Computed values

The 13 O atoms (those within 4 Å of the defect) at an O vacancy holding one H (charge +1; as H on metal; the missing O was bonded to 1 Ga and 3 Zn; nearest metals Zn at 1.8 Å, Zn at 1.9 Å, Zn at 2.3 Å, Ga at 2.8 Å and Zn at 3.3 Å) in amorphous In-Ga-Zn oxide (In:Ga:Zn = 1:3:6) was studied in DFT-r2SCAN (remark: not checked against measurements; a learned potential made the glass; without the cell's charged background, about 0.2 eV higher per unit of positive charge), where its average initial-state O 1s core-level binding energy shift relative to the same atoms in the defect-free structure equals 0.10 eV.
Within RPBE//rev-vdW-DF2, CH3CHCH2(ads) on CH3C-precovered Rh(111) with a CH3C areal density of 4.0 × 10^14 cm⁻² (cell cross-section 1.01 nm^2) (remark: the same calculation in rev-vdW-DF2 missed its lab check on clean surfaces) is found to have an energy of adsorption (negative = exothermic) of 0.21 eV and an adsorption energy relative to that on the clean surface (positive = destabilized) of 0.50 eV.
Within transition-state theory on r2SCAN+rVV10, the reaction [C4H7O]* + Ru(EtCp)2 → EtCp* + [C4H7O]Ru(EtCp)* (Ru(EtCp)2 = bis(ethylcyclopentadienyl)ruthenium) at a full inhibitor layer of butanal (bound by butanal → C4H7O* + ½ H2; 5.9 per nm²) on bare (110) face of molybdenum (at a gas pressure of 10 Pa, in a 1.54 nm² simulation cell) (remark: not checked against measurements; from a constrained structure, not a true saddle; with estimated vibrations) is found to have a lg(A/s⁻¹) for the forward reaction of the adsorbed reactant, T = 250 °C of 12.9 and a lg(k/s⁻¹) for the reaction starting from the adsorbed state, 250 °C of -67.2.
Within DFT-PBEsol, polar orthorhombic (Pca21) Hf0.5Zr0.5O2 with Cd on 6.25% of the cation sites and compensating vacancies on 3.12% of the O sites (cell relaxed to zero stress, single Hf15Zr15Cd2O62 SQS, all units switched together through Pbcm, oxygen penetrating the cation planes) (remark: the same calculation in r2SCAN+rVV10 missed its lab check; real films switch at far lower fields) is found to have an Ec,int from the path's maximum slope, forward direction of 17.6 MV/cm and an Ec (intrinsic, max. path slope, backward) of 17.6 MV/cm.
Al(N(CH3)2)2(Me-amd)* on Al–Rh-terminated RhAl(110) (Me-amd: N,N'-dimethylacetamidinate) was studied in optB88-vdW//rev-vdW-DF2 (remark: the same calculation in rev-vdW-DF2 missed its lab check on binding energies), where its ΔG of adsorption at 200 °C and a pressure of 10 Pa, harmonic adsorbate model equals -0.80 eV, its ΔG of adsorption at 300 °C and a pressure of 10 Pa, harmonic adsorbate model equals -0.41 eV and its ΔG of adsorption at 400 °C and a pressure of 10 Pa, harmonic adsorbate model equals -0.02 eV.
Within r2SCAN+rVV10, initially bare NiAl(110), after adsorbing 8.7 Cl per nm² (0.92 nm² cell) (remark: this method missed its lab check on level shifts) is found to have a WF of 4.87 eV and a ΔWF vs. unmodified surface of 0.00 eV.
Within ωB97X-D3(BJ), gaseous tBuCHO⁺ (doublet, cation of: 2,2-dimethylpropanal) is found to have a zero-point vibrational energy (ZPVE) of 3.757 eV.
Tricarbonyl(trimethylenemethane)ruthenium adsorbed on a full inhibitor layer of (dimethylamino)trimethylsilane (bound by SiMe3(NMe2) → SiC3H9* + C2H6N*; 1.3 per nm²), less one molecule per cell, on bare C54-TiSi2(001) (1.57 nm² cell) was studied in transition-state theory on rev-vdW-DF2//r2SCAN+rVV10 (remark: not checked against measurements; the adsorbed molecule has taken so much charge that it has all but reacted; the slab has a lower form; with estimated vibrations), where its activation energy of non-dissociative desorption at 250 °C (Arrhenius) equals 2.88 eV, its log10 k_des (k_des in s⁻¹) for desorption of the intact molecule at 150 °C equals -15.2, its log10 k_des (k_des in s⁻¹) for desorption of the intact molecule at 250 °C equals -8.6 and its log10 k_des (k_des in s⁻¹) for desorption of the intact molecule at 350 °C equals -4.1.
Substitutional F (F_{C}) in carbon (C) in Fd-3m (charge state -1, S = 1, approximately C_3v symmetry) was studied in PBEsol on HSE06 geometries (remark: such values missed their lab check; not corrected for spin contamination), where its axial ZFS DSS from the spin-spin interaction alone equals 2708 MHz and its absolute value of the rhombic ZFS parameter E (spin-spin part) equals 0.00 MHz.
the gas-phase dissociative ionization e⁻ + Al(vinyl) → Al + C2H3⁺ + 2 e⁻ was studied in B2GP-PLYP-D3(BJ)//ωB97X-D3(BJ) (remark: not checked against measurements), where its Eth (thermochemical, 0 K) equals 11.98 eV.
Within DFT-r2SCAN, an O vacancy near the interface of SiO2 on Si3N4 (5.2 Å into the amorphous SiO2 from interface 2, at a site bonded to 2 Si) (remark: one site in one model; a metastable level in HSE06; not converged with the cell's size; the same calculation in HSE06 missed its lab check) is found to have a defect level (+2/+1) above EV of a-Si3N4 of 0.47 eV.
Within r2SCAN + one-dimensional multiphonon theory with HSE06 coupling, an Au atom occupying an In lattice site (Au_{In}) in indium phosphide (InP) (net magnetization 1 μB (q = -1), 0 μB (q = -2)) (remark: other routes probably dominate; such values missed their lab check badly, and real capture can be far faster) is found to have a σn(T = 300 K) for direct multiphonon capture of an electron at a defect of charge -1 of 4.8e-18 cm².